First-principles data

crystal	space group	case	experimental value	theory	remark	ΔEf [eV atom⁻¹]
In4Se3S	Pm	sheet, 1 layer	-	DFT (LDA)	doubtful: it includes the strain energy of another functional's geometry	-0.49
LaYPdCu	F-43m	-	-	DFT-HSE06	doubtful: it includes the strain energy of another functional's geometry	-0.56
Cu2ZnI4	I-42m	-	-	DFT-PBEsol	-	-0.49
LiNbO3-type MgTiO3	-	-	MgTiO3 (R-3): formation enthalpy = -1573.6 kJ/mol, or -3.2619 eV/atom	AM05	-	-2.91